formula	case	theory	remark	result
α-quartz SiO<sub>2</sub>	Ir<sub>Si</sub>, charge-state-specific ground-state geometry	hybrid DFT (HSE06)	not checked against measurements	lowest principal value of the force dipole tensor at defect charge q = +1, Fermi level at the top of the valence band (positive when it dilates the crystal) -5.0 eV; intermediate principal value of the elastic dipole tensor (positive = expansive) for charge state +1, Fermi level at the VBM 1.8 eV; maximum principal elastic dipole, charge +1, E<sub>F</sub> − E<sub>VBM</sub> = 0 (positive for expansion) 2.9 eV
low-density amorphous InGaZnO<sub>4</sub> (5.53 g/cm³)	O atom (bonded to 1 Ga and 2 Zn at 1.84 to 1.97 Å), quenched structure 8, no defects	HSE06 on r2SCAN geometries	such values missed their lab check; a learned potential made the glass	¹⁷O quadrupolar coupling constant C_Q 5.56 MHz